| Crystal | Symmetry | Case | experiment | Method | Remark | Result |
|---|---|---|---|---|---|---|
| SrGeH | Cmcm, #63 | - | - | isotropic Eliashberg theory in r²SCAN | - | superconducting critical temperature T<sub>c</sub> (isotropic Migdal–Eliashberg, r2SCAN) 1.6 K |
| Ru<sub>3</sub>NiLi<sub>2</sub>Si<sub>2</sub> | R3m, #160 | - | - | r2SCAN | the magnetic order is undecided | net magnetization 0.09 μB per atom |
| WO<sub>3</sub> | P6mm, #183 | - | WO3 (phase not stated): band gap 2.8 eV (orthorhombic) | r2SCAN | - | calculated VBM–CBM gap 2.80 eV |
| HgCaNa | Pnma, #62 | wavelength: 350, thickness: 10 | - | PBEsol | - | b* value 1; C* 1; solar absorption efficiency of a flat surface 26 %; light transmittance τ<sub>v</sub> of a layer of thickness 10 nm under daylight illumination 46 %; hyperbolic bandwidth 0.00 eV; 350 nm reflectivity contrast between light polarizations 7 points |
| W<sub>4</sub>V | I4/m, #87 | - | - | r2SCAN | - | volume 15.3 Å^3/atom |
| Cd<sub>3</sub>KAs | I4/mmm, #139 | - | - | a learned potential, on a structure that the potential relaxed and DFT didn't | - | volume after relaxation with a machine-learning interatomic potential instead of DFT 24.52 Å^3/atom; formation energy from a machine-learning potential on its own relaxed structure without DFT relaxation -0.212 eV atom⁻¹; ΔE<sub>MLIP</sub> vs. competing phases (MLIP-relaxed, not DFT-relaxed) 91 meV/atom |
| NH<sub>4</sub>GaBr<sub>4</sub> | I4<sub>1</sub>/a, #88 | - | - | r2SCAN | - | principal EFG component V<sub>zz</sub> at Ga 1.21 10²¹ V/m²; EFG asymmetry parameter η at Ga 0.00; ν<sub>NQR</sub>(⁶⁹Ga) 2.50 MHz; C<sub>Q</sub>(⁶⁹Ga) 4.99 MHz |
| In<sub>2</sub>BaSe | P4/mmm, #123 | - | - | r²SCAN+rVV10, for the best-conducting or the mean polarisation | - | lowest plasmon energy ħω_p (highest-conductivity or averaged polarization) 11.40 eV |
| L21 GaNi<sub>2</sub>Sc | - | - | - | PBEsol | - | ΔH<sub>f</sub> -0.60 eV atom⁻¹ |
| Zr<sub>2</sub>TlKTe<sub>4</sub> | R-3m, #166 | - | - | r2SCAN | - | ΔH<sub>f</sub> -0.97 eV atom⁻¹ |
| Zn<sub>3</sub>CdN<sub>2</sub>Cl<sub>2</sub> | Pc, #7 | - | - | r2SCAN | - | net magnetization 0.00 μB per atom |
| SnN<sub>2</sub>H<sub>4</sub> | Cmc2<sub>1</sub>, #36 | - | - | r²SCAN+rVV10 | - | net magnetization 0.00 μB per atom |
| KSnP | P3m1 | - | - | r2SCAN | - | calculated smallest valence-to-conduction band separation at the same k-point 1.22 eV |
| Tl<sub>2</sub>(C<sub>3</sub>H<sub>6</sub>)(B<sub>12</sub>H<sub>12</sub>) | P3, #143 | - | - | HSE06 | - | calculated VBM–CBM gap 5.38 eV |
| PtYSb | F-43m, #216 | - | - | r2SCAN | - | proportion of κ<sub>L</sub> due to wave-like phonon tunnelling at 300 K (Boltzmann equation, r2SCAN) 1 %; highest-to-lowest directional ratio of lattice thermal conductivity κ<sub>l</sub> at 300 K obtained by solving the BTE with r2SCAN force constants 1.00; worst-direction phonon thermal conductivity k<sub>ph</sub> at 300 K (Boltzmann transport, r2SCAN) 4.18 W/(m K); mean relative phonon linewidth at 300 K (BTE, r2SCAN) 1.3 %; LTC in the direction of easiest heat flow at 300 K from the phonon Boltzmann equation at the r2SCAN level 4.18 W/(m K); MFP below which phonons contribute 50% of κ<sub>lat</sub> at 300 K (r²SCAN, BTE) 32.6 nm |
| GaAsH2Br2 | C2221 | - | - | r2SCAN | - | ΔH<sub>f</sub> -0.45 eV atom⁻¹ |
| VO<sub>3</sub>H<sub>2</sub> | C2/c, #15 | - | - | r²SCAN+D4 | - | volume 8.4 Å^3/atom |
| AlLiH<sub>4</sub> | Cmmm, #65 | - | - | r²SCAN+rVV10 | - | net magnetization 0.00 μB per atom |
| Zn<sub>2</sub>Y | Imma, #74 | - | - | phonons alone in PBEsol, at 300 K | - | electron mean free path λ (300 K) 4.7 nm |
| IrNaCs<sub>2</sub>I<sub>6</sub> | Fm-3m, #225 | element: Cs | - | a learned potential, harmonic, on a structure that the potential relaxed and DFT didn't | - | MLIP-predicted lowest ω<sub>opt</sub>(Γ) (< 0 if imaginary) -13 cm-1; highest Γ-point phonon frequency without LO-TO splitting (machine-learning potential) 184 cm-1; MLIP-predicted frequency of the softest cell-doubling mode (negative for an unstable mode) -12 cm-1; largest imaginary phonon frequency from a machine-learning potential (given as negative, 0 if none) -13 cm-1; phonon ω<sub>max</sub> (MLIP) 188 cm-1 |
| Sn<sub>4</sub>In | Cmmm, #65 | - | - | PBEsol | - | ΔH<sub>f</sub> 0.01 eV atom⁻¹ |
| ordered Zr<sub>0.5</sub>Ti<sub>0.5</sub>Tc | Fm-3m, #225 | - | - | r2SCAN | - | net magnetization 0.00 μB per atom |
| BeZnSi<sub>2</sub>O<sub>6</sub> | C222, #21 | - | - | PBEsol, harmonic | - | lowest Γ-point optical phonon frequency (PBEsol, negative if imaginary) -28 cm-1; highest Γ-point phonon frequency without LO-TO splitting (PBEsol) 1140 cm-1; lowest cell-doubling zone-boundary phonon frequency from PBEsol (imaginary frequencies given as negative) -38 cm-1; most negative phonon frequency (PBEsol, 0 if no imaginary modes) -38 cm-1; PBEsol highest phonon frequency ω<sub>max</sub> 1202 cm-1 |
| AlTlO<sub>2</sub> | R32, #155 | - | - | r2SCAN | - | average LO phonon energy 35 meV |